First-principles data

formula & space group & case & theory & result & observed \\
\hline
Tb₂Te₃ & Fddd & - & r²SCAN+rVV10 & effective mass of electrons 0.32 mₑ & - \\
Ca3NbPd12 & P4/mmm & - & r2SCAN & formation energy -0.52 eV/atom & - \\
Fe₃TiHf₂ & P4/mmm & - & r2SCAN & magnetic moment at the Hf site -0.08 Bohr magnetons; magnetic moment at the Ti site -0.50 Bohr magnetons & - \\
Sn₂PuNaCl₈ & P1̄ & - & r²SCAN+U & depth of the other spin channel's band edge below the valence band maximum 0.32 eV; opposite-spin conduction band edge above the CBM 1.43 eV & - \\
CoF3 & P4/mbm & - & r²SCAN+U & energy above the convex hull 18 meV per atom; theoretical density 3.48 g/cm³ & CoF3 (hexagonal, R-3c): density 3.88 g/cm³ \\
Al₃Au₂PdHf₃ & P6̄2m & - & r2SCAN & V/N 17.8 A^3/atom & - \\
MnLi₄SbO₆ & C2 & - & r²SCAN+U shifted to the HSE06 gap & 589 nm refractive index for polarization 35° off the c-axis 1.85; refractive index at 589 nm nearly normal to the ac plane 1.89; real part of the refractive index at 589 nm with the electric field 17° off the a axis 2.00 & - \\
FeZnBiLaO₆ & Pc & - & r²SCAN+U & elastic stiffness constant C46 -5.1 GPa & - \\
GaNi₃La₃ & Cmcm & - & r2SCAN & interband contribution to ε2 at 0.5 eV 90; interband contribution to ε2 at 0.75 eV 63; interband contribution to ε2 at 1 eV 47; interband contribution to ε2 at 1.25 eV 33; interband contribution to ε2 at 1.5 eV 26; interband contribution to ε2 at 2 eV 21 & - \\
CeI₂Br & P2₁/m & - & r²SCAN+U & average QTAIM charge of Ce 1.92 e; average QTAIM charge of I -0.62 e; average QTAIM charge of Br -0.69 e & - \\
U₂CeNa₃Se₆ & C2/m & - & r²SCAN+rVV10 & Ce-projected spin moment magnitude from a calculation with spin-orbit coupling 1.09 Bohr magnetons; U-projected spin moment magnitude from a calculation with spin-orbit coupling 2.50 Bohr magnetons; total spin moment (SOC included) 6.77 μB per formula unit & - \\
KFr₄P₄ & Cm & - & r²SCAN+rVV10 & formation energy -0.48 eV/atom & - \\
NH4V(NH3)O(PO4) & P21 & - & r²SCAN+U+rVV10 & energy above the convex hull 0.0 meV per atom; theoretical density 2.40 g/cm³ & - \\
AlInHgTe₄ & I4̄ & - & r²SCAN+rVV10 & electron DOS mass mde 0.17 mₑ; conduction band effective density of states Nc at 300 K 1.8e+18 cm^-3; energy distance from the lowest conduction band to the next 0.26 eV; hole mass 0.62 mₑ; density-of-states mass md* for holes 1.7 mₑ; effective valence band density of states (300 K) 5.6e+19 cm^-3 & - \\
InPd₉Sb₂ & P4/mmm & - & r2SCAN & Sb NQCC (absolute value) 19.0 MHz; highest NQR transition frequency for Sb 5.71 MHz & - \\
C13H10N2O8 & P-1 & - & r²SCAN+rVV10 & electron DOS mass mde 9.2 mₑ; conduction band effective density of states Nc at 300 K 7e+20 cm^-3; energy distance from the lowest conduction band to the next 0.11 eV; hole mass 22 mₑ; density-of-states mass md* for holes 13 mₑ; effective valence band density of states (300 K) 1.2e+21 cm^-3 & - \\
PdZnMgO₄ & Imma & - & r2SCAN & a-axis electron effective mass 0.69 mₑ; electron effective mass along the b axis 0.73 mₑ; electron effective mass along c 0.86 mₑ & - \\
W2MoTe2Se4 & P3m1 & - & HSE06 & calculated minimum vertical gap between the valence and conduction bands 0.81 eV; calculated E_gap with SO coupling 0.51 eV; calculated Eg^dir (with SOC) 0.51 eV & - \\
Ba4Pd2Ag5 & P2/m & - & r2SCAN & interband contribution to ε2 at 0.5 eV 31; interband contribution to ε2 at 0.75 eV 25; interband contribution to ε2 at 1 eV 16; interband contribution to ε2 at 1.25 eV 18; interband contribution to ε2 at 1.5 eV 15; interband contribution to ε2 at 2 eV 10 & - \\
Au4SnSb & P1 & - & r2SCAN & Sb 5s orbital occupancy per atom 1.8; mean energy of the filled antimony 5s states measured from the Fermi level -9.47 eV; Sb 5p orbital occupancy per atom 3.5; mean energy of the filled antimony 5p states measured from the Fermi level -3.76 eV & - \\
AgPuF6 & P-31c & - & r²SCAN+U & F 2p orbital occupancy per atom 5.4; mean energy of the filled fluorine 2p states measured from the valence band edge -3.91 eV & - \\
Ti₄FeSr₅O₁₅ & C2/m & - & r²SCAN+U & energy above the convex hull 17 meV per atom; theoretical density 5.17 g/cm³ & - \\
Zn₁₁CuHf & C2/m & - & r2SCAN & calculated band-gap energy 0.00 eV & - \\
PbNpP₂O₈ & R3̄ & Mössbauer hyperfine parameters of 237Np & r2SCAN & isomer shift at Np nuclei (NpAl₂ standard) -7 mm/s & - \\